Simulation summary

[RPBE] Cu self-diffusion along the coincidence interface of Cu(001) with TiN(001), matched at 13:9 surface cells, rotated by 33.7°, TiN strained by 1.5% and 1.5% (remark: the same calculation in r2SCAN missed its lab check; an idealized interface): vacancy migration barrier along [110] (Cu vacancy) = 0.43 eV, vacancy migration barrier along [-110] (Cu vacancy) = 0.43 eV, E_m^SIA along [110] for Cu = 0.57 eV, E_m^SIA along [-110] for Cu = 0.57 eV
[RPBE] Cu self-diffusion along the Σ3 (112)[1-10] symmetric tilt grain boundary in fcc Cu (remark: the same calculation in r2SCAN missed its lab check): vacancy migration barrier along [1-10] (Cu vacancy) = 0.31 eV, vacancy migration barrier along [11-1] (Cu vacancy) = 0.56 eV, E_m^SIA along [1-10] for Cu = 0.33 eV, E_m^SIA along [11-1] for Cu = 0.34 eV
[r²SCAN+rVV10] Cu self-diffusion along the coincidence interface of Cu(111) with two sheets of graphene, matched at 12:13 surface cells, rotated by 16.1°, graphene strained by -1.5% and -1.5% (remark: the same calculation in r2SCAN missed its lab check; an idealized interface): vacancy migration barrier along [-101] (Cu vacancy) = 0.65 eV, vacancy migration barrier along [1-21] (Cu vacancy) = 0.65 eV, E_m^SIA along [-101] for Cu = 0.06 eV, E_m^SIA along [1-21] for Cu = 0.06 eV